{"formula": "orthorhombic NiFe3B2", "sg": "Cmcm, no. 63", "case": "+2% biaxial strain in the (001) plane", "xc": "DFT-LDA", "calculated band gap [eV]": 0.00}